Computed values

compound  space group  case  functional  remark  result
monoclinic HfO2  P21/c  Ba on Hf's site next to a vacancy of O, charge -3, spin 1/2, on the O site with 3 Hf at a mean 2.08 Å, about C1 symmetry, nucleus: Hf with 7 O at 2.11 to 2.24 Å, 3.23 Å from the atom with the most spin  DD-PBE0 on HSE06 geometries  hardly checked against measurements for such a metal; the orbital term is left out, and may be large; the isotropic part lacks core polarization  isotropic hyperfine coupling constant of ¹⁷⁷Hf -10.3 MHz; dipolar ¹⁷⁷Hf hyperfine coupling constant T (A∥ = a$_{iso}$ + 2T) 4.53 MHz
a-SiO$_{2}$ with 2.1 OSiMe3/nm² and 2.1 OH/nm²  -  etch step (*O)3Si(OH) + HF(g) + NH3(g) → (*O)2SiF(OH) + *OH + NH3(g) (HF breaking the Si-O back bond, with NH3 as the proton's relay), at the Si that starts bonded to O at 1.60, O at 1.61, O at 1.62 and O at 1.65 Å, whose 1.61 Å bond breaks, 1.45 nm² cell  r2SCAN+rVV10  this method missed its lab check on barriers; a better way to the gas may need less; a lower path may exist; a proton is already shared or passed in the adsorbed state; one patch of a glass that a learned potential made; one site of one small amorphous model  maximum energy increase from any state to any later state along the reaction path, counting desorption 2.26 eV